Simulation summary

Crystal & Symmetry & System & Functional & Remark & Result \\
\hline
diamond (C) & - & Sn on a lattice site adjacent to a vacancy (Sn$_{\mathrm{C}}$–V$_{\mathrm{C}}$), μ$_{tot}$(q = +1) = 1 μB, μ$_{tot}$(q = 0) = 2 μB & HISS & such values missed their lab check & luminescence band width at 0 K for capture of an electron by the defect with charge +1 0.19 eV; emission linewidth at 0 K for hole capture by the 0 charge state 0.18 eV \\
4H-SiC & - & Sc at the Si position adjacent to a C-site vacancy (Sc$_{\mathrm{Si}}$–V$_{\mathrm{C}}$), C_h–Si_k site pair, total magnetization 1 μ_B (q = 0) and 0 μ_B (q = -1) & DD-r2SCAN & the spin is unsure; a lower electronic state was found; such values missed their lab check & luminescence band width at 0 K for capture of an electron by the defect with charge 0 0.37 eV; emission linewidth at 0 K for hole capture by the -1 charge state 0.39 eV \\
monoclinic HfO$_{2}$ & P2$_{1}$/c & C at the O position adjacent to Si at the Hf position (C$_{\mathrm{O}}$–Si$_{\mathrm{Hf}}$), oxygen site having 4 hafnium neighbours, mean distance 2.20 Å, excess of spin-up over spin-down worth 1 μB at charge +1 and 0 μB at charge 0 & r2SCAN & it has rearranged away from the named sites; one charge is never the lowest (negative U); the host also self-traps holes; such values missed their lab check & emission linewidth at 0 K for hole capture by the 0 charge state 0.53 eV \\
diamond cubic Si & Fd-3m & Se on Si's site next to Sn on Si's site, net spin 1 μB at charge +1 and 0 μB at charge 0 & HISS & such values missed their lab check & luminescence band width at 0 K for capture of an electron by the defect with charge +1 0.06 eV; emission linewidth at 0 K for hole capture by the 0 charge state 0.06 eV \\